Simulation summary

Crystal & Space group & Case & Functional & Remark & Result \\
\hline
orthorhombic Mn3 Sb2 Ta3 & Pmm2 & - & WC & - & density of states within about 0.2 eV of the Fermi level 0.651 states/eV per atom; spin polarisation near the Fermi level 30.79 %; largest spin moment on one atom 2.518 μB \\
D022 hafnium trialuminide & I4/mmm & - & WC & - & density of states within about 0.2 eV of the Fermi level 0.323 states/eV per atom; mean Fermi velocity 6.561 10⁵ m/s \\
tetragonal La3 Si2 & P4/mbm & - & PBEsol & - & density of states within about 0.2 eV of the Fermi level 1.150 states/eV per atom \\
BaPb2Sb2 & Cmc21 & - & PBE+D3 & doubtful: it relaxed to a cell whose proportions differ from the given one's by over 8% & density of states within about 0.2 eV of the Fermi level 0.128 states/eV per atom \\
L12 Ni$_{3}$Pt & - & - & WC & - & density of states within about 0.2 eV of the Fermi level 1.676 states/eV per atom; spin polarisation near the Fermi level -66.92 %; largest spin moment on one atom 0.711 μB \\
Co4GeSi & P-6m2 & at 6 GPa & LDA & - & density of states within about 0.2 eV of the Fermi level 0.915 states/eV per atom \\
orthorhombic Co1 H1 Se2 & Cmcm & at 10 GPa & r2SCAN & - & density of states within about 0.2 eV of the Fermi level 0.326 states/eV per atom \\
ZrW2N3 & P-3m1 & - & PBEsol & - & density of states within about 0.2 eV of the Fermi level 0.428 states/eV per atom \\
rhombohedral Ga2 Se2 Te1 & R3m & - & rev-vdW-DF2 & - & density of states within about 0.2 eV of the Fermi level 0.303 states/eV per atom \\
tetragonal K2 Mo1 S6 Ti1 & P4/mmm & at 6 GPa & r2SCAN & - & density of states within about 0.2 eV of the Fermi level 0.419 states/eV per atom \\
rhombohedral vanadium(III) oxide & R$\bar{3}$m & at 4 GPa & PBE & - & density of states within about 0.2 eV of the Fermi level 0.359 states/eV per atom \\
trigonal Ge5 Pb1 & P3m1 & - & r²SCAN+SOC & - & density of states within about 0.2 eV of the Fermi level 0.118 states/eV per atom \\
Co2PI & P-6m2 & - & vdW-DF-cx & - & density of states within about 0.2 eV of the Fermi level 0.817 states/eV per atom; mean Fermi velocity 2.906 10⁵ m/s \\
tetragonal B1 Pd2 & I4/mcm & - & TPSS & - & density of states within about 0.2 eV of the Fermi level 0.385 states/eV per atom \\
FeCoPtNi & Pmmm & - & PBEsol & - & density of states within about 0.2 eV of the Fermi level 0.716 states/eV per atom; spin polarisation near the Fermi level -41.06 %; largest spin moment on one atom 2.844 μB \\
Pb2HgS2Te & I4mm & - & PBE & - & density of states within about 0.2 eV of the Fermi level 0.328 states/eV per atom \\
WGePt & I4mm & - & r²SCAN+rVV10 & - & density of states within about 0.2 eV of the Fermi level 0.531 states/eV per atom; mean Fermi velocity 4.344 10⁵ m/s \\
Nb3V3Ru2 & R3m & - & PBE & - & density of states within about 0.2 eV of the Fermi level 0.662 states/eV per atom \\
cubic Ag1 Ge1 Mg2 & F$\bar{4}$3m & - & PBE+D3 & - & density of states within about 0.2 eV of the Fermi level 0.476 states/eV per atom; mean Fermi velocity 8.422 10⁵ m/s \\
tetragonal Ag1 Cu2 Ni1 & P4/mmm & - & PBEsol & doubtful & density of states within about 0.2 eV of the Fermi level 0.503 states/eV per atom; mean Fermi velocity 5.209 10⁵ m/s \\
hexagonal Mo1 S4 Ti1 & P$\bar{6}$m2 & - & rev-vdW-DF2 & doubtful & density of states within about 0.2 eV of the Fermi level 0.193 states/eV per atom \\
orthorhombic Mo1 N2 W1 & Pmm2 & -1% [001] uniaxial strain & PBE & - & density of states within about 0.2 eV of the Fermi level 0.529 states/eV per atom; mean Fermi velocity 5.392 10⁵ m/s; energy relative to the unstrained cell 1.710 meV/atom; uniaxial stress, positive in tension -5.258 GPa \\
orthorhombic Mo3 N2 W1 & Imm2 & (100) plane strained biaxially by +1.6% & LDA & - & density of states within about 0.2 eV of the Fermi level 0.541 states/eV per atom \\
Ru2Ge3 & I4/mmm & - & r2SCAN & - & density of states within about 0.2 eV of the Fermi level 0.397 states/eV per atom; spin polarisation near the Fermi level 30.74 %; largest spin moment on one atom 0.668 μB \\